Calculated properties

DFT-HSE06 predicts that trigonal Ti6CN5 (space group P-31m) has a calculated band gap of 0.0 eV.